Computed values

non-crystalline In–Ga–Zn oxide with [In]:[Ga]:[Zn] = 1:1:4, O atom (bonded to 2 In and 2 Zn; 3.77 Å from the defect) at an O vacancy (charge +2; the missing O was bonded to 1 In and 3 Zn; nearest metals Zn at 1.8 Å, Zn at 2.0 Å, Zn at 2.2 Å, In at 2.4 Å and Ga at 3.5 Å) / LAK on r²SCAN geometries (remark: such values missed their lab check; a learned potential made the glass) / ¹⁷O quadrupolar coupling constant C_Q 2.35 MHz